## monoclinic Zr$_{6}$MoAg intermetallic (space group C2/m, no. 12), (100)-oriented surface, 9.3 Å film
HSE06 hybrid DFT results
density of states within about 0.2 eV of the Fermi level: 0.729 states/eV per atom

## A15 Mo3Si (space group Pm-3n), Pd substituting for Si, 1 in 8
BLYP results
remark: doubtful: it includes the strain energy of another functional's geometry
substitution energy: 0.81 eV

## tetragonal Zr$_{2}$MnRh intermetallic (space group P4/mmm, no. 123), (110)-oriented surface, 9.0 Å film
HSE06 hybrid DFT results
remark: doubtful: it includes the strain energy of another functional's geometry
surface energy: 1.30 J/m²

## rhombohedral ordered HfGa$_{0.5}$Al$_{1.5}$ (space group R$\bar{3}$m, no. 166), neutral Al on the Ga site, 24-atom cell, from the pure elements
r2SCAN+SOC results
formation energy: 0.01 eV

## orthorhombic hafnium aluminum phosphide Hf$_{3}$AlP (space group Cmcm, no. 63)
r2SCAN meta-GGA results
volume: 19.7 Å³ per atom

## rhombohedral Hf$_{2}$V$_{3}$Fe intermetallic (space group R$\bar{3}$m, no. 166), Ta incorporated on the Hf sublattice, 1 in 8
LAK results
density of states within about 0.4 eV of the Fermi level: 0.877 states/eV per atom

## tetragonal niobium tungsten silicide NbW$_{2}$Si$_{6}$ (space group I4/mmm, no. 139)
TM results
density of states within about 0.2 eV of the Fermi level: 0.215 states/eV per atom

## monoclinic V$_{2}$MnPd$_{8}$ intermetallic (space group C2/m, no. 12)
SevenNet-l3i5 (machine-learned potential) results
shear modulus (Hill average): 39.56 GPa
Young's modulus (Hill average): 108.4 GPa
Poisson's ratio (Hill average): 0.370
longitudinal speed of sound in a polycrystal: 4.343 km/s
transverse speed of sound in a polycrystal: 1.970 km/s
elastic Debye temperature: 268.6 K

## Nb4VGa3 (space group I4/mcm)
DFT (PBEsol) results
density of states within about 0.4 eV of the Fermi level: 0.713 states/eV per atom

## Co2NiAl5 (space group R-3m), Hg substituting for Al (site 3 of 3), 20% Hg
r2SCAN meta-GGA results
density of states within about 0.4 eV of the Fermi level: 0.622 states/eV per atom
spin polarisation near the Fermi level: -47.04 %
net spin moment of the cell: 4.185 μB
largest spin moment on one atom: 1.808 μB

## Sc2Pt2Ga, (100) film, about 8 Å thick (on the ordered crystal's own axes), with In for the outermost Ga
HSE12s+SOC results
work function: 4.39 eV

## rhombohedral Hf$_{2}$PSe (space group R3m, no. 160), (11$\bar{2}$0)-oriented surface, 5.4 Å film
DFT (PBEsol) results
work function: 3.77 eV